SCAN gives Mg5S3SeTe (Imm2) a calculated band gap of 2.3 eV.
DFT (PBE) predicts that the hafnium titanium oxide HfTiO4 (Pmn2_1, orthorhombic) (remark: doubtful) has a hole mass (harmonic mean over directions) of 4.015 m_e.
MACE-MPA-0 (machine-learned potential) gives the cadmium tungsten molybdenum oxide Cd2WMoO8 (P2, monoclinic) (remark: without LO-TO splitting) a highest zone-center phonon of 827 cm⁻¹.
GFN1-xTB (tight binding) predicts that B2NP (P-6m2, hexagonal) (remark: doubtful: it relaxed to a cell whose proportions differ from the given one's by over 8%) has a lowest optical phonon at the zone centre (negative if imaginary) of -472.4 cm⁻¹.
DFT (PBE) predicts that In2GaAlO6 (R3) has a volume of 11 Å³ per atom.
HSE06@PBE predicts that Ge3Sn3N8 (R-3m, rhombohedral) (under biaxial strain of +2% in the (11-20) plane) has a calculated smallest direct gap of 1.335 eV.
LAK predicts that V5C2N3 (R-3m, rhombohedral) (at a pressure of 8 GPa) has a calculated band gap of 0.0 eV.
PBE0@PBE gives a nanosheet of NbSeSI2 an electron affinity of 2.9 eV.
DFT (PBEsol) gives the zinc hafnium tin oxide Zn2HfSnO6 (R3, rhombohedral) (+0.5% strain applied along the [11-20] axis) a volume of 11 Å³ per atom.
DFT (PBE) gives the Mg-Ni-Al compound Mg16NiAl12 (R3m, rhombohedral) a volume of 20 Å³ per atom.
MACE-MPA-0 (machine-learned potential) gives the tantalum niobium tungsten carbide TaNbWC3 (Imm2, orthorhombic) a formation energy of -0.3 eV per atom.
PET-OMAD-S (machine-learned potential) gives the Tl-In-Bi compound TlInBi2 (P4/mmm, tetragonal) an elastic constant C44 of 11.25 GPa, a Poisson's ratio (Hill average) of 0.393, a longitudinal speed of sound in a polycrystal of 2.341 km/s, a transverse speed of sound in a polycrystal of 0.984 km/s and an elastic Debye temperature of 107.7 K.
rev-vdW-DF2 predicts that the tin zirconium titanium oxide Sn2ZrTiO6 (Pmm2, orthorhombic) (+1.5% strain applied along the [010] axis) (remark: doubtful) has an electron effective mass of 0.52 electron masses.
DFT (r2SCAN) gives the zirconium iron carbide ZrFe2C (Fm-3m, cubic) (using the TiFe2C cell parameters) a magnetic moment of 0.0 μB per atom.
PET-OMAD-S (machine-learned potential) gives the titanium niobium nitride Ti7NbN8 (C2/m, monoclinic) a lowest optical phonon at the zone centre (negative if imaginary) of 70.64 cm⁻¹.
LCBOP (force field) gives diamond (C) (-3% strain applied along the [001] axis) an energy relative to the unstrained cell of 16.81 meV/atom and a uniaxial stress, positive in tension of -31.31 GPa.